Computed values

Cs2Mg3P4Sn in Cm by r²SCAN => net moment 0.00 μB per atom
O32PbZr15 in P1 by PBE0 => net moment 0.00 μB per atom
BaCl2F2Sn in P4mm by HSE => net moment 0.00 μB per atom
NbNi9Sn2 in P4/mmm by r²SCAN => net moment 0.00 μB per atom
HfOZr in Pmn21 by r²SCAN => net moment 0.00 μB per atom
CoCu15Lu16O48 in P-1 by r²SCAN+U (remark: the magnetic order is undecided) => net moment 0.03 μB per atom
LiSnP in P63mc by r²SCAN+rVV10 => net moment 0.00 μB per atom
CdSiN2 in Pmc21 by r²SCAN => net moment 0.00 μB per atom